Calculated properties

formula & space group & system & theory & remark & result \\
\hline
the gas-phase dissociative electron attachment e⁻ + ZnEtI → ZnI + C2H5⁻ & - & - & ωB97M-V//ωB97X-D3(BJ) & not checked against measurements & 0 K thermochemical limit for the reaction 3.06 eV \\
monoclinic HfO$_{2}$ & P2$_{1}$/c & N interstitial, charge +1, C1 symmetry, local vibrational mode: the only one & PBEsol at r²SCAN's lattice & its lab check passed, but had no case like this & harmonic frequency ω 865 cm⁻¹ \\
clean NiAl(110) surface with an adsorbed Cu_4 cluster & - & most stable structure located, not reacted with the substrate & r²SCAN+rVV10 & this method missed its lab check & energy released per atom when isolated adatoms aggregate into the cluster (positive if exothermic) 0.15 eV; energy to remove one atom from the cluster as an isolated adatom 0.29 eV; E/atom above the bulk metal 0.52 eV; cluster binding energy per atom with respect to atoms in vacuum (> 0 if bound) 3.62 eV; fragmentation energy into adsorbed clusters of 2 and 2 atoms 0.39 eV \\
gaseous BHCl2⁻ & - & doublet, anion of: dichloroborane & ωB97X-D3(BJ) & - & B–H distance 1.204 Å; B(center)–Cl(ligand) distance 1.867 Å; angle Cl-B-Cl 112 °; chlorine–boron–hydrogen angle 113 ° \\
SiO2 & P3121 & α-quartz structure, in biaxial tension in (0001), equal strains in the plane, free along its normal & r2SCAN & - & length of the most stretched Si–O bond at 24% biaxial strain 1.696 Å; length of the most stretched Si–O bond at 26% biaxial strain 1.709 Å; length of the most stretched Si–O bond at 28% biaxial strain 1.725 Å; length of the most stretched Si–O bond at 30% biaxial strain 1.743 Å; length of the most stretched Si–O bond at 32% biaxial strain 1.761 Å \\
gaseous GaHF2 & - & - & HSE06-D3(BJ)//r²SCAN+rVV10 & only r2SCAN+rVV10 has a lab check's verdict & E$_{dim}$ per dimer (negative = bound) -1.68 eV \\
(100) HfF$_{4}$ surface & - & ligand transfer F* + SiHCl(CH3)2 → Cl* + SiHF(CH3)2, which hands Cl to a top Hf atom (originally bonded to 6 F), cell area 1.52 nm² & transition-state theory on rev-vdW-DF2//r²SCAN+rVV10 & r2SCAN+rVV10 missed its lab check on barriers & log10 of the rate in s⁻¹ at which a free site reacts over the barrier with the gas at 1 Torr, 150 °C -1.1; log10 of the rate in s⁻¹ at which a free site reacts over the barrier with the gas at 1 Torr, 250 °C -1.0; log10 of the rate in s⁻¹ at which a free site reacts over the barrier with the gas at 1 Torr, 350 °C -0.8; log10 of the kinetic constant in s⁻¹ for the adsorbed molecule passing over the barrier at 150 °C 2.7; log10 of the kinetic constant in s⁻¹ for the adsorbed molecule passing over the barrier at 250 °C 4.5; log10 of the kinetic constant in s⁻¹ for the adsorbed molecule passing over the barrier at 350 °C 5.7 \\
Al$_{0.67}$Sc$_{0.33}$N (wurtzite), Ga content 8.33% of cation sites & - & (0001) growth plane, +1% biaxial strain, disorder represented by a single quasi-random Al$_{28}$Sc$_{16}$Ga$_{4}$N$_{48}$ supercell & r²SCAN+rVV10 & - & mean atomic charge of Al from Bader analysis 2.49 e; mean atomic charge of Sc from Bader analysis 1.89 e; mean atomic charge of Ga from Bader analysis 1.63 e; mean atomic charge of N from Bader analysis -2.22 e \\